orthorhombic TaW3 (Immm, orthorhombic) was studied in HSE, where its formation energy from the elements equals -0.09 eV atom⁻¹.

Within PBEsol+D3(BJ), triclinic CsAlC2S5O (P1, triclinic) is found to have an excess enthalpy over a mechanical mixture of R-3 CsAlC2O6 and R-3 CsAlC2S6 of 35.77 meV per atom.

Na2SnZrS4 (P2/m) was studied in PET-OMAD-S (machine-learned potential), where its Voigt–Reuss–Hill shear modulus equals 29.49 GPa, its E_VRH equals 71.85 GPa, its Poisson's ratio (Hill) equals 0.218, its longitudinal wave velocity of the polycrystalline aggregate equals 4.694 km/s, its v_t (polycrystal) equals 2.819 km/s and its elastic-constant Debye temperature T_D equals 333.9 K.

tetragonal TiNb2Cr (P4/mmm, tetragonal) was studied in rSCAN, where its density of states N(E) averaged over approximately E_F ± 0.2 eV equals 1.365 states/eV per atom and its average Fermi velocity equals 3.541 10⁵ m/s.

Within DFT-LDA, tetragonal VPdNi2Ge2 (P4mm, tetragonal) (remark: doubtful: it includes the strain energy of another functional's geometry) is found to have a formation energy from the elements of -0.35 eV atom⁻¹.

Within HISS, rhombohedral MgHg6Te7 (R3m, rhombohedral) (uniaxial strain ∥ [0001]: +0.8%) is found to have a volume per atom of 34.5 Å³ per atom.

Within HSE, tetragonal ordered Ir2Ge0.5Si0.5 (P4/mmm, tetragonal) is found to have a volume per atom of 15.1 Å³ per atom.

Within r2SCAN+SOC, cubic Rb2NaZnF6 (Fm-3m, cubic) is found to have a volume per atom of 14.9 Å³ per atom.